Q: What does LDA give for the (010) surface of YScInN3 (space group Imm2) (4.7 Å film) (remark: doubtful: it includes the strain energy of another functional's geometry)?
A: The surface energy is 1.20 J/m².